Q: What does r2SCAN+rVV10 give for a wurtzite Al<sub>0.67</sub>Sc<sub>0.33</sub>N(0001) film sandwiched between Ti-terminated TiN(111) electrodes under short-circuit conditions (8 cation planes thick, ordered alloy with zigzag chains of the rarer cation, rock-salt TiN strained to fit the film, single domain, with In in place of all the outermost cations at its top interface, polarized toward the top interface, at the interface that the polarization points away from) (remark: not checked against measurements; the electrode is strained by up to 5.6%; an interface reacted)?
A: The areal number density of film N to electrode Ti contacts is 25.3 per nm², the shortest N(film)–Ti(electrode) distance is 2.23 angstrom, the mean interfacial bond length between film N and electrode Ti is 2.30 angstrom, the areal number density of film Al to electrode Ti contacts is 14.5 per nm², the shortest Al(film)–Ti(electrode) distance is 2.62 angstrom and the mean interfacial bond length between film Al and electrode Ti is 2.86 angstrom.